amorphous Ga-Zn oxide (Ga:Zn = 5:1), O atom (bonded to 3 Ga; 3.07 Å from the defect) at an O vacancy (charge +2; the missing O was bonded to 2 Ga and 1 Zn; nearest metals Ga at 1.6 Å, Ga at 2.4 Å, Zn at 2.8 Å, Ga at 3.4 Å and Ga at 3.6 Å)
functional: HSE06 on r²SCAN geometries
remark: such values missed their lab check; a learned potential made the glass
quadrupole coupling C_Q of ¹⁷O: 4.63 MHz